Relaxed structures from a DFT study of these cases:
- an O vacancy with added N near the interface of amorphous HfO2 on amorphous SiO2
- an O vacancy near the interface of amorphous HfO2 on amorphous SiO2

They can include metastable forms and reference structures, such as a clean host or a free molecule. Learned potentials proposed many of the starting structures, and made any amorphous part.

A periodic cell (Hf40NO149Si35, charge +2, net moment 1 μB), relaxed in r2SCAN:
225
Lattice="11 0 0 0 11 0 0 0 24.3671" pbc="T T T"
O 6.987 3.701 0.074
Hf 7.977 7.387 0.096
Si 7.942 2.386 0.153
Hf 3.229 10.774 0.233
O 0.709 8.698 0.486
O 1.112 3.302 0.613
O 6.994 1.28 0.948
Hf 4.281 7.621 0.88
O 9.261 2.825 1.044
Hf 10.513 4.681 1.114
O 6.189 8.061 1.197
O 1.527 0.282 1.282
Hf 10.737 10.323 1.253
O 9.005 8.738 1.375
O 8.656 5.877 1.481
Hf 7.235 10.117 1.464
O 3.929 0.902 1.878
O 3.347 9.29 1.906
O 9.016 0.17 1.981
Hf 2.182 2.114 2.059
O 0.599 5.904 2.296
O 4.142 3.405 2.495
O 3.418 6.74 2.493
Hf 5.629 1.986 2.662
O 5.809 10.816 2.929
O 0.174 1.601 2.967
O 7.345 3.054 2.987
O 0.184 9.158 2.959
Hf 9.207 1.935 3.07
O 9.783 4.166 3.211
Hf 7.847 5.029 3.207
Hf 1.655 7.717 3.248
O 7.516 9.147 3.277
Hf 9.323 8.311 3.4
O 1.613 3.552 3.541
Hf 3.717 10.482 3.508
Hf 3.982 5.1 3.641
O 5.939 5.539 3.654
O 2.5 1.004 3.907
Hf 0.336 5.082 4.273
O 8.354 6.69 4.345
O 8.156 0.638 4.357
O 10.932 7.181 4.426
O 2.74 8.81 4.531
O 5.315 1.727 4.607
O 2.186 6.017 4.628
Hf 6.688 10.117 4.823
Hf 1.058 1.955 4.941
O 9.966 2.377 5.189
O 4.696 10.208 5.238
O 3.882 3.938 5.334
O 9.209 9.127 5.309
O 7.597 4.468 5.465
O 6.179 8.214 5.499
O 0.224 0.175 5.599
O 4.473 6.375 5.614
O 1.291 3.888 5.801
Hf 6.561 6.259 5.797
O 10.181 5.329 5.971
Hf 9.17 0.409 6.076
Hf 9.835 7.372 6.231
Hf 4.179 8.434 6.186
Hf 4.449 2.224 6.316
O 2.413 1.585 6.58
Hf 9.053 3.698 6.559
Hf 2.852 5.278 6.575
O 7.281 10.723 6.695
O 8.098 6.846 7.115
O 0.435 8.26 7.098
O 8.417 1.898 7.204
Hf 0.833 10.277 7.217
O 2.704 9.621 7.489
O 4.847 0.609 7.554
O 5.941 2.901 7.587
O 3.36 6.988 7.662
O 1.224 5.734 7.769
O 9.823 10.406 7.79
O 0.198 3.203 7.882
O 3.443 3.746 7.925
O 5.099 8.835 7.934
O 5.924 5.798 8.05
Hf 6.771 1.003 8.184
O 8.979 4.419 8.449
Hf 1.921 2.258 8.482
Hf 1.686 7.635 8.643
O 0.826 0.577 8.756
Hf 4.084 10.359 9.019
Hf 10.974 4.791 9.113
Hf 7.916 6.165 9.088
O 9.953 6.699 9.148
Hf 5.167 4.121 9.176
Hf 4.878 7.376 9.377
O 3.306 1.236 9.55
O 6.137 10.557 9.571
O 8.371 1.184 9.68
O 6.89 7.724 9.736
O 3.191 8.512 9.756
O 0.442 9.032 9.754
Hf 10.094 10.838 9.806
O 6.996 4.636 10.118
O 5.729 2.458 10.239
O 4.102 5.695 10.194
O 1.157 6.331 10.2
N 1.655 3.477 10.353
Hf 8.08 2.973 10.607
O 9.092 9.268 10.72
O 10.007 3.717 10.784
O 3.059 3.592 10.896
Hf 10.501 7.664 10.914
Hf 7.065 9.427 10.969
O 10.69 0.936 11.303
O 5.137 8.42 11.312
O 4.082 10.698 11.314
Hf 4.102 1.725 11.449
O 8.76 6.493 11.362
Hf 2.377 5.498 11.709
Hf 0.384 2.652 11.88
O 7.249 10.933 12.189
Si 4.247 9.399 12.275
O 7.833 2.482 12.438
O 0.92 7.042 12.402
O 2.291 1.681 12.49
O 7.296 8.126 12.84
O 5.386 1.668 12.942
Si 8.388 6.894 12.886
O 2.821 9.033 12.923
O 1.129 4.38 12.99
Si 6.953 1.252 13.076
O 3.55 6.153 13.151
O 9.764 7.657 13.356
O 5.265 9.658 13.532
O 7.887 5.757 13.877
Si 0.262 7.18 13.894
Si 1.757 1.406 14.023
O 0.414 2.344 13.992
Si 6.347 8.625 14.143
O 1.342 10.868 14.156
Si 2.079 9.448 14.32
O 9.628 3.962 14.466
Si 0.269 4.187 14.533
Si 4.418 6.131 14.515
O 7.443 0.955 14.588
O 5.015 4.623 14.648
O 5.599 7.27 14.57
O 0.266 5.859 14.743
O 0.934 8.389 14.685
O 2.877 1.871 15.043
Si 8.414 4.809 15.116
O 7.378 9.359 15.144
O 3.175 9.517 15.472
O 7.219 3.891 15.716
Si 7.88 10.85 15.671
O 3.587 6.413 15.888
O 0.788 3.846 16.038
Si 5.618 3.892 15.982
O 9.456 10.982 16.063
O 5.071 2.389 16.249
O 8.9 5.793 16.306
Si 3.553 1.905 16.522
O 0.54 1.348 16.936
Si 3.521 9.905 16.993
O 7.173 0.122 17.085
O 3.36 0.482 17.23
O 5.082 9.657 17.193
Si 1.076 2.869 17.288
O 5.052 4.721 17.266
Si 10.16 0.608 17.4
Si 4.256 6.137 17.354
O 2.687 2.903 17.453
O 5.423 7.184 17.705
Si 9.006 5.766 17.921
O 2.632 9.009 17.979
Si 6.297 10.214 18.067
O 9.295 1.747 18.182
O 10.306 6.582 18.415
O 8.958 4.258 18.45
O 3.123 6.399 18.48
O 10.381 10.462 18.528
O 7.743 6.419 18.621
O 7.076 8.921 18.649
O 0.365 3.292 18.682
Si 6.539 7.408 18.84
Si 9.795 3.036 19.036
Si 2.675 7.847 19.105
O 5.909 0.136 19.332
O 1.232 7.7 19.744
Si 10.701 7.25 19.832
Si 9.854 10.18 20.042
O 9.844 8.576 20.219
O 5.97 7.094 20.322
O 3.702 8.363 20.264
O 8.376 10.764 20.329
Si 6.922 0.429 20.553
O 9.54 2.869 20.636
O 7.074 2.019 20.735
O 10.473 6.167 21.034
O 10.851 10.919 21.106
Si 4.703 7.523 21.221
Si 8.212 2.808 21.564
O 3.842 6.265 21.757
O 7.659 4.277 21.946
O 6.231 10.843 21.887
O 5.312 8.423 22.446
Si 0.351 0.346 22.572
O 0.902 1.89 22.61
Si 10.611 6.595 22.593
O 0.985 7.523 22.56
O 5.099 4.204 22.726
O 2.486 4.131 22.819
Si 3.784 5.131 22.921
O 1.664 10.31 22.926
O 8.427 2.031 23.002
Si 6.06 9.744 23.019
Si 6.605 4.616 23.136
O 9.356 7.452 23.093
Si 1.859 2.826 23.54
Si 1.53 8.695 23.487
O 6.729 6.148 23.556
O 10.719 5.366 23.666
O 10.351 0.019 23.774
O 7.452 9.401 23.791
O 3.111 8.655 23.866
O 2.984 1.833 24.174
O 3.856 5.921 24.327
O 5.197 10.356 24.272

A periodic cell (Hf40NO149Si35, net moment 1 μB), relaxed in r2SCAN:
225
Lattice="11 0 0 0 11 0 0 0 24.3671" pbc="T T T"
O 7.03 3.691 0.106
Si 7.987 2.371 0.214
Hf 8.048 7.352 0.183
Hf 3.332 10.778 0.212
O 1.231 3.263 0.575
O 0.825 8.741 0.616
O 7.008 1.256 0.936
Hf 4.342 7.614 0.896
O 9.309 2.792 1.099
Hf 10.602 4.602 1.165
O 6.256 8.023 1.244
O 1.658 0.282 1.259
O 9.037 8.703 1.435
Hf 10.832 10.43 1.431
O 8.732 5.81 1.496
Hf 7.256 10.08 1.496
O 3.987 0.904 1.87
O 3.464 9.291 1.866
O 8.991 0.139 1.995
Hf 2.229 2.1 2.09
O 0.66 5.852 2.295
O 4.149 3.386 2.521
O 3.447 6.712 2.459
Hf 5.648 1.96 2.694
O 0.142 1.323 2.9
O 5.831 10.796 2.93
O 7.374 3.009 2.982
O 0.203 9.139 3.034
Hf 9.234 1.868 3.13
O 9.82 4.111 3.246
Hf 7.914 4.962 3.226
Hf 1.627 7.623 3.213
O 7.544 9.146 3.335
O 1.478 3.421 3.426
Hf 9.336 8.291 3.443
Hf 3.725 10.453 3.499
O 5.991 5.509 3.63
Hf 4.021 5.103 3.665
O 2.53 0.994 3.927
Hf 0.395 4.965 4.349
O 8.352 6.669 4.333
O 8.183 0.585 4.389
O 10.923 7.086 4.418
O 2.77 8.743 4.452
O 5.357 1.687 4.624
O 2.198 5.97 4.575
Hf 6.661 10.116 4.864
Hf 1.132 1.942 5.045
O 10.015 2.301 5.172
O 4.67 10.189 5.229
O 3.896 3.893 5.302
O 7.667 4.425 5.441
O 9.31 9.093 5.357
O 6.143 8.179 5.454
O 4.48 6.3 5.559
Hf 6.549 6.226 5.692
O 0.312 0.145 5.813
O 1.299 3.87 5.832
Hf 9.224 0.288 6.099
O 10.194 5.277 6.066
Hf 4.123 8.378 6.132
Hf 9.867 7.283 6.237
Hf 4.454 2.211 6.333
O 2.452 1.65 6.62
Hf 9.099 3.578 6.577
Hf 2.777 5.16 6.577
O 7.312 10.605 6.711
O 8.061 6.797 7.045
O 8.353 1.81 7.107
O 0.485 8.021 7.154
O 2.762 9.738 7.386
Hf 0.795 10.047 7.401
O 4.909 0.558 7.514
O 3.19 7.027 7.462
O 5.93 2.899 7.554
O 10.949 3.023 7.948
O 3.45 3.708 7.91
O 5.093 8.765 7.899
O 9.781 10.389 7.877
O 1.286 5.507 8.035
O 5.837 5.79 8.036
Hf 6.776 0.978 8.2
Hf 1.822 2.235 8.534
O 8.704 4.165 8.53
Hf 1.728 7.397 8.834
O 0.898 0.476 8.866
Hf 7.802 6.07 8.926
Hf 4.045 10.359 8.947
Hf 5.112 4.026 9.192
Hf 10.839 4.612 9.195
O 9.79 6.499 9.221
Hf 4.91 7.372 9.322
O 3.405 1.313 9.485
O 8.46 1.203 9.599
O 0.475 8.949 9.553
O 6.134 10.476 9.603
O 3.223 8.507 9.686
O 6.966 7.634 9.774
Hf 10.086 10.948 9.844
O 3.747 5.812 9.905
O 6.063 2.263 9.981
N 1.495 3.642 10.115
O 6.838 4.726 10.205
Hf 7.998 3.045 10.374
O 1.09 6.336 10.532
O 9.098 9.308 10.636
O 9.828 3.846 10.882
Hf 10.434 7.698 10.858
O 4.107 3.678 10.994
Hf 7.079 9.354 10.975
O 3.932 10.593 11.241
O 10.644 1.161 11.293
O 5.161 8.32 11.277
Hf 4.231 1.7 11.392
Hf 2.577 5.001 11.407
O 9.024 6.659 11.92
O 7.492 10.891 12.132
Si 4.203 9.303 12.169
O 2.557 1.928 12.399
O 8.194 2.396 12.384
Hf 10.329 2.642 12.502
O 0.336 8.035 12.557
O 5.652 1.688 12.789
Si 7.163 1.202 12.979
O 0.821 4.179 12.998
O 7.277 8.204 12.98
O 2.981 8.664 13.011
O 3.388 5.837 13.055
Si 8.433 7.082 13.335
O 5.257 9.769 13.359
Si 1.911 1.45 13.797
O 0.336 1.73 13.926
O 2.144 10.877 13.963
Si 0.074 7.692 14.097
Si 6.162 8.675 14.127
O 7.769 5.863 14.173
O 9.636 4.071 14.313
O 9.471 7.847 14.329
Si 4.287 6.042 14.367
O 5.336 7.316 14.367
Si 2.377 9.364 14.363
O 7.569 0.942 14.529
Si 0.255 4.607 14.473
O 5.079 4.637 14.617
O 0.42 6.19 14.579
O 2.75 2.233 14.933
O 1.022 8.69 14.93
Si 8.389 4.76 15.183
O 7.046 9.407 15.274
O 3.447 9.297 15.579
Si 7.671 10.871 15.728
O 7.209 3.814 15.771
O 3.464 6.308 15.759
O 0.692 3.965 15.88
Si 5.583 3.928 15.986
O 4.922 2.478 16.296
O 9.195 10.912 16.305
Si 3.366 2.027 16.399
O 9.169 5.434 16.419
O 3.078 0.526 16.895
O 0.277 1.485 16.882
O 6.775 0.323 16.987
Si 3.361 9.959 17.052
Si 0.884 2.986 17.158
O 5.075 4.855 17.234
Si 4.212 6.242 17.203
O 2.484 2.941 17.415
O 5.331 7.395 17.411
Si 9.997 0.686 17.495
O 4.749 9.872 17.799
Si 8.948 5.744 17.991
O 2.353 9.102 17.98
O 7.642 6.612 18.163
Si 6.173 10.432 18.177
O 9.124 1.836 18.273
O 3.119 6.523 18.362
O 0.139 3.51 18.506
O 10.217 6.562 18.534
O 7.042 9.099 18.503
Si 6.461 7.584 18.558
O 10.394 10.616 18.646
O 8.691 4.373 18.797
Si 9.668 3.133 19.099
Si 2.604 7.913 19.063
O 6.015 0.339 19.479
O 1.226 7.618 19.787
Si 10.685 7.241 19.918
O 5.922 7.18 20.034
Si 9.897 10.216 20.142
O 3.652 8.408 20.211
O 9.87 8.606 20.248
O 8.421 10.784 20.452
Si 7.023 0.54 20.704
O 9.669 2.896 20.711
O 7.203 2.126 20.846
O 10.486 6.171 21.123
Si 4.74 7.57 21.08
O 10.896 10.895 21.22
Si 8.36 2.88 21.676
O 3.969 6.273 21.666
O 6.32 10.961 22.026
O 7.821 4.352 22.053
O 5.426 8.483 22.252
O 0.977 1.879 22.617
Si 0.417 0.341 22.677
O 5.205 4.227 22.684
Si 10.664 6.574 22.689
O 1.022 7.517 22.664
O 2.594 4.122 22.765
Si 3.879 5.153 22.858
Si 6.153 9.721 23.016
O 1.721 10.292 22.98
O 8.547 2.055 23.074
Si 6.683 4.64 23.187
O 9.412 7.434 23.167
Si 1.987 2.806 23.509
O 6.753 6.17 23.611
Si 1.59 8.691 23.585
O 10.783 5.319 23.714
O 3.194 8.63 23.844
O 7.522 9.338 23.793
O 10.441 0.04 23.899
O 3.132 1.791 24.052
O 3.914 5.946 24.256
O 5.284 10.251 24.298

A periodic cell (Hf40NO149Si35, charge -1), relaxed in r2SCAN:
225
Lattice="11 0 0 0 11 0 0 0 24.3671" pbc="T T T"
O 7.021 3.698 0.06
Si 7.971 2.377 0.187
Hf 8.041 7.344 0.177
Hf 3.325 10.778 0.205
O 1.222 3.253 0.558
O 0.812 8.748 0.597
O 6.992 1.266 0.913
Hf 4.329 7.612 0.897
O 9.289 2.802 1.073
O 1.65 0.283 1.226
Hf 10.589 4.601 1.163
O 6.246 8 1.22
O 9.035 8.718 1.404
Hf 10.816 10.443 1.412
O 8.72 5.824 1.507
Hf 7.248 10.088 1.478
O 3.979 0.908 1.858
O 3.454 9.295 1.866
O 8.974 0.15 1.973
Hf 2.211 2.095 2.083
O 0.658 5.856 2.274
O 4.144 3.392 2.518
O 3.447 6.715 2.461
Hf 5.637 1.968 2.701
O 0.13 1.338 2.835
O 5.832 10.8 2.924
O 7.366 3.016 2.977
O 0.195 9.155 3.009
Hf 9.227 1.881 3.115
O 9.819 4.11 3.227
Hf 1.627 7.642 3.206
Hf 7.907 4.972 3.263
O 7.525 9.125 3.292
O 1.472 3.423 3.412
Hf 9.33 8.288 3.412
Hf 3.731 10.461 3.498
O 5.988 5.506 3.646
Hf 4.021 5.103 3.679
O 2.509 0.986 3.906
Hf 0.394 4.986 4.33
O 8.368 6.676 4.345
O 8.168 0.589 4.361
O 10.93 7.112 4.389
O 2.76 8.761 4.446
O 5.312 1.691 4.618
O 2.198 5.983 4.568
Hf 6.677 10.082 4.855
Hf 1.136 1.965 5.039
O 10.016 2.3 5.152
O 4.689 10.17 5.215
O 3.879 3.885 5.303
O 9.263 9.104 5.303
O 7.678 4.433 5.449
O 6.154 8.153 5.452
O 4.478 6.287 5.572
O 0.293 0.148 5.707
O 1.287 3.889 5.811
Hf 6.548 6.203 5.763
O 10.187 5.308 6.012
Hf 9.206 0.317 6.075
Hf 4.126 8.364 6.127
Hf 9.844 7.308 6.211
Hf 4.434 2.206 6.354
O 2.431 1.64 6.61
Hf 9.14 3.599 6.603
Hf 2.761 5.157 6.589
O 7.301 10.633 6.694
O 8.375 1.824 7.128
O 8.078 6.82 7.075
O 0.461 8.07 7.12
Hf 0.826 10.11 7.293
O 3.168 7.027 7.447
O 2.774 9.713 7.356
O 4.9 0.552 7.516
O 5.925 2.885 7.577
O 9.793 10.326 7.778
O 10.986 3.068 7.923
O 3.44 3.689 7.912
O 5.095 8.738 7.879
O 1.246 5.541 7.991
O 5.871 5.772 8.007
Hf 6.775 0.987 8.219
O 8.78 4.236 8.48
Hf 1.821 2.285 8.581
O 0.862 0.499 8.748
Hf 1.674 7.432 8.776
Hf 4.045 10.335 8.938
Hf 7.821 6.035 8.955
Hf 5.125 4.002 9.232
Hf 10.861 4.607 9.23
O 9.802 6.497 9.272
Hf 4.905 7.357 9.321
O 3.358 1.262 9.48
O 8.434 1.137 9.636
O 0.433 8.963 9.578
O 6.114 10.436 9.577
O 3.203 8.479 9.658
O 6.933 7.589 9.806
Hf 10.078 10.828 9.769
O 3.827 5.752 9.874
O 5.98 2.193 10.022
O 6.865 4.642 10.185
N 1.399 3.532 10.252
O 1.108 6.329 10.479
Hf 7.963 2.917 10.582
O 9.059 9.26 10.654
O 9.797 3.728 10.897
Hf 10.428 7.679 10.89
O 4.059 3.639 11.022
Hf 7.053 9.342 10.984
O 10.752 0.895 11.225
O 3.906 10.566 11.238
O 5.123 8.307 11.29
Hf 4.178 1.665 11.383
Hf 2.567 5.026 11.381
Hf 0.276 2.662 11.842
O 8.988 6.64 11.906
Si 4.176 9.291 12.189
O 7.337 10.879 12.159
O 2.388 1.839 12.348
O 7.809 2.44 12.446
O 0.354 7.9 12.591
O 5.407 1.53 12.906
Si 6.975 1.175 13.041
O 1.017 4.362 12.97
O 3.457 5.883 12.989
O 7.26 8.201 12.984
O 2.91 8.715 13.008
Si 8.4 7.054 13.327
O 5.206 9.727 13.403
Si 1.825 1.433 13.84
O 0.33 1.98 13.783
O 1.898 10.857 14.045
Si 0.057 7.594 14.137
Si 6.15 8.651 14.142
O 7.705 5.86 14.164
O 9.631 4.144 14.281
Si 4.293 6.025 14.344
O 9.451 7.8 14.32
Si 0.234 4.54 14.417
O 5.341 7.291 14.398
Si 2.287 9.353 14.376
O 7.417 0.899 14.577
O 5.052 4.602 14.598
O 0.4 6.126 14.67
O 2.798 2.15 14.9
O 0.982 8.618 14.966
Si 8.394 4.76 15.143
O 7.022 9.363 15.31
O 3.393 9.319 15.559
O 7.212 3.807 15.75
O 3.461 6.288 15.738
Si 7.636 10.836 15.748
O 0.694 3.888 15.829
Si 5.594 3.907 15.961
O 4.944 2.451 16.284
O 9.182 10.889 16.268
Si 3.393 2.002 16.386
O 9.107 5.465 16.412
O 3.107 0.52 16.937
O 0.293 1.427 16.854
Si 3.349 9.944 17.044
O 6.798 0.273 17.054
Si 0.887 2.943 17.114
O 5.061 4.821 17.214
Si 4.208 6.213 17.18
O 2.49 2.922 17.375
O 5.349 7.341 17.413
Si 9.994 0.648 17.456
O 4.749 9.803 17.763
Si 8.94 5.717 17.986
O 2.333 9.096 17.974
O 9.133 1.8 18.243
Si 6.151 10.372 18.205
O 3.115 6.516 18.34
O 7.643 6.568 18.269
O 0.155 3.456 18.476
O 10.218 6.529 18.526
Si 6.442 7.531 18.591
O 7.017 9.047 18.558
O 10.373 10.576 18.617
O 8.709 4.33 18.773
Si 2.591 7.898 19.044
Si 9.683 3.092 19.068
O 5.957 0.272 19.511
O 1.22 7.593 19.775
Si 10.677 7.218 19.906
O 5.872 7.127 20.055
Si 9.881 10.196 20.119
O 3.631 8.408 20.196
O 9.866 8.586 20.239
O 8.401 10.756 20.431
Si 7.005 0.514 20.696
O 9.669 2.857 20.684
O 7.196 2.101 20.804
O 10.479 6.158 21.12
Si 4.701 7.569 21.084
O 10.88 10.89 21.193
Si 8.352 2.858 21.638
O 3.909 6.292 21.684
O 7.809 4.333 21.998
O 6.324 10.972 22.046
O 5.4 8.498 22.235
O 0.972 1.872 22.594
O 5.196 4.245 22.64
Si 0.408 0.333 22.65
Si 10.655 6.571 22.683
O 1.018 7.508 22.656
O 2.584 4.119 22.762
Si 3.864 5.154 22.858
O 8.531 2.05 23.046
Si 6.141 9.716 23.015
O 1.711 10.284 22.951
Si 6.682 4.644 23.137
O 9.411 7.44 23.16
Si 1.979 2.796 23.495
O 6.771 6.174 23.552
Si 1.58 8.69 23.572
O 10.765 5.316 23.708
O 3.184 8.628 23.84
O 7.512 9.327 23.779
O 10.431 0.038 23.871
O 3.132 1.782 24.018
O 3.922 5.933 24.263
O 5.279 10.24 24.304

A periodic cell (Hf40NO149Si35, net moment 1 μB), relaxed in r2SCAN:
225
Lattice="11 0 0 0 11 0 0 0 24.3671" pbc="T T T"
O 7.021 3.701 0.072
Si 7.975 2.381 0.188
Hf 8.033 7.36 0.156
Hf 3.313 10.769 0.212
O 1.199 3.269 0.555
O 0.808 8.74 0.589
O 7 1.269 0.925
Hf 4.327 7.607 0.892
O 9.291 2.807 1.079
Hf 10.592 4.611 1.154
O 6.24 8.017 1.22
O 1.638 0.279 1.258
O 9.032 8.722 1.403
Hf 10.813 10.42 1.393
O 8.711 5.838 1.495
Hf 7.249 10.091 1.477
O 3.983 0.902 1.857
O 3.444 9.29 1.864
O 8.99 0.152 1.976
Hf 2.229 2.111 2.057
O 0.648 5.871 2.279
O 4.149 3.387 2.506
O 3.436 6.715 2.463
Hf 5.642 1.962 2.688
O 0.141 1.382 2.895
O 5.824 10.799 2.924
O 7.362 3.023 2.972
O 0.187 9.146 3.009
Hf 9.222 1.886 3.106
O 9.807 4.126 3.228
Hf 7.895 4.978 3.213
Hf 1.617 7.639 3.204
O 7.525 9.134 3.297
O 1.497 3.459 3.394
Hf 9.322 8.285 3.408
Hf 3.717 10.462 3.49
O 5.972 5.51 3.626
Hf 4.003 5.096 3.659
O 2.527 1.009 3.897
Hf 0.383 4.988 4.329
O 8.341 6.668 4.338
O 8.16 0.595 4.36
O 10.909 7.103 4.398
O 2.743 8.763 4.452
O 5.341 1.695 4.619
O 2.186 5.984 4.578
Hf 6.661 10.099 4.845
Hf 1.111 1.969 4.981
O 9.988 2.321 5.162
O 4.671 10.18 5.215
O 3.882 3.889 5.302
O 9.259 9.096 5.307
O 7.637 4.423 5.442
O 6.138 8.17 5.441
O 4.469 6.293 5.564
O 0.272 0.159 5.684
Hf 6.534 6.219 5.703
O 1.277 3.873 5.809
O 10.175 5.296 6.031
Hf 9.188 0.333 6.073
Hf 4.113 8.369 6.12
Hf 9.819 7.302 6.211
Hf 4.442 2.203 6.33
O 2.429 1.625 6.577
Hf 9.08 3.61 6.569
Hf 2.761 5.156 6.571
O 7.284 10.647 6.694
O 8.366 1.83 7.147
O 8.042 6.799 7.059
O 0.456 8.044 7.113
Hf 0.803 10.083 7.24
O 2.753 9.701 7.35
O 4.881 0.558 7.518
O 3.173 7.015 7.46
O 5.913 2.888 7.587
O 9.782 10.307 7.761
O 3.423 3.684 7.912
O 5.078 8.747 7.879
O 0.001 3.055 7.973
O 1.252 5.53 7.996
O 5.832 5.763 8.046
Hf 6.756 0.979 8.219
Hf 1.815 2.227 8.48
O 8.797 4.244 8.486
O 0.855 0.467 8.705
Hf 1.668 7.432 8.771
Hf 7.783 6.039 8.943
Hf 4.021 10.328 8.931
Hf 5.098 4.003 9.226
Hf 10.838 4.651 9.188
O 9.791 6.504 9.228
Hf 4.892 7.359 9.319
O 3.327 1.246 9.475
O 8.424 1.132 9.637
O 0.415 8.947 9.577
O 6.088 10.451 9.586
O 3.18 8.48 9.662
Hf 10.071 10.806 9.746
O 6.924 7.599 9.794
O 3.818 5.774 9.939
O 5.954 2.222 10.054
O 6.866 4.631 10.183
N 1.44 3.471 10.291
O 1.068 6.29 10.473
Hf 8.002 2.93 10.55
O 9.043 9.256 10.646
O 9.912 3.675 10.855
Hf 10.401 7.674 10.882
O 3.866 3.599 10.956
Hf 7.037 9.348 10.989
O 10.773 0.848 11.213
O 5.113 8.314 11.284
O 3.883 10.564 11.256
Hf 4.177 1.637 11.373
Hf 2.543 5.105 11.457
Hf 0.31 2.566 11.92
O 8.961 6.62 11.871
Si 4.17 9.286 12.2
O 7.337 10.886 12.155
O 2.378 1.816 12.369
O 7.859 2.441 12.411
O 0.357 7.86 12.568
O 5.431 1.573 12.878
Si 6.998 1.196 13.025
O 1.027 4.338 12.995
O 3.478 5.897 13.024
O 7.255 8.193 12.969
O 2.917 8.684 13.021
Si 8.387 7.033 13.302
O 5.208 9.728 13.403
O 0.349 1.907 13.829
Si 1.87 1.409 13.885
O 7.705 5.833 14.137
Si 0.054 7.591 14.122
Si 6.165 8.661 14.143
O 1.99 10.843 14.076
O 9.651 4.143 14.297
O 9.447 7.778 14.285
Si 0.248 4.552 14.447
Si 4.323 6.032 14.385
O 5.364 7.299 14.416
Si 2.309 9.323 14.399
O 7.43 0.925 14.562
O 5.071 4.605 14.62
O 0.425 6.136 14.676
O 2.83 2.175 14.912
O 0.961 8.635 14.943
Si 8.402 4.763 15.147
O 7.05 9.384 15.287
O 3.4 9.259 15.59
Si 7.65 10.86 15.736
O 7.231 3.806 15.762
O 0.716 3.885 15.844
O 3.482 6.29 15.767
Si 5.614 3.908 15.986
O 4.969 2.45 16.302
O 9.194 10.913 16.256
Si 3.419 2 16.403
O 9.102 5.503 16.401
O 3.127 0.505 16.908
O 0.313 1.427 16.862
O 6.8 0.282 17.037
Si 0.908 2.938 17.133
Si 3.364 9.931 17.058
O 5.079 4.82 17.237
Si 4.233 6.217 17.21
O 2.511 2.911 17.392
O 5.381 7.34 17.423
Si 10.007 0.653 17.458
O 4.766 9.8 17.77
Si 8.957 5.729 17.984
O 2.342 9.107 18
O 9.15 1.803 18.249
Si 6.169 10.381 18.199
O 7.67 6.58 18.307
O 3.141 6.529 18.366
O 0.177 3.454 18.491
O 10.247 6.529 18.514
Si 6.467 7.546 18.606
O 7.042 9.062 18.552
O 10.374 10.57 18.61
O 8.729 4.332 18.753
Si 9.697 3.097 19.072
Si 2.602 7.907 19.069
O 5.974 0.288 19.499
O 1.229 7.594 19.791
Si 10.685 7.219 19.9
O 5.885 7.156 20.069
Si 9.885 10.193 20.113
O 3.634 8.421 20.224
O 9.867 8.583 20.232
O 8.411 10.764 20.438
Si 7.014 0.523 20.692
O 9.674 2.872 20.689
O 7.203 2.109 20.808
O 10.473 6.157 21.113
Si 4.71 7.577 21.098
O 10.892 10.882 21.185
Si 8.356 2.867 21.641
O 3.923 6.292 21.691
O 7.81 4.34 22.01
O 6.322 10.977 22.035
O 5.402 8.497 22.261
Si 0.412 0.333 22.641
O 0.976 1.871 22.59
O 1.015 7.509 22.647
O 5.194 4.237 22.652
Si 10.649 6.577 22.671
O 2.582 4.121 22.762
Si 3.865 5.151 22.859
Si 6.136 9.733 23.015
O 1.716 10.288 22.959
O 8.535 2.055 23.051
Si 6.679 4.642 23.145
O 9.406 7.45 23.148
Si 1.963 2.807 23.496
O 6.76 6.173 23.564
Si 1.58 8.687 23.563
O 10.757 5.328 23.706
O 3.182 8.623 23.841
O 7.508 9.347 23.786
O 10.434 0.038 23.864
O 3.1 1.803 24.077
O 3.917 5.926 24.27
O 5.27 10.264 24.3
